First-principles data

Within DD-PBE0 on HSE06 geometries, a defect pair of the H interstitial and a substitutional Mg impurity at the Zr site in monoclinic zirconium(IV) oxide (charge 0, spin 1/2, about C1 symmetry, nucleus: Zr with 7 O at 2.05 to 2.31 Å, 2.12 Å from the atom with the most spin) (remark: this charge is never the stable one) is found to have a ⁹¹Zr nuclear quadrupole coupling constant (NQCC) of -21.9 MHz and a Voronoi spin population of the atom of -0.009 electrons. Within DD-PBE0 on HSE06 geometries, Sc on Hf's site next to Y on Hf's site in HfZrO4 in Pc (polar orthorhombic phase, Hf and Zr in alternate (001) planes, charge -1, spin 1/2, about C1 symmetry, nucleus: Zr with 7 O at 2.04 to 2.24 Å, 2.14 Å from the atom with the most spin) (remark: this charge is never the stable one) is found to have a ⁹¹Zr nuclear quadrupole coupling constant (NQCC) of 17.6 MHz and a Voronoi spin population of the atom of -0.009 electrons.